Calculations on tetragonal PtCu (space group No. 123) with DFT-PBE (remark: doubtful: the cell and its end members may not have kept one structure) yield an alloy formation energy referenced to the Fm-3m phases of platinum and copper of -125.0 meV per atom.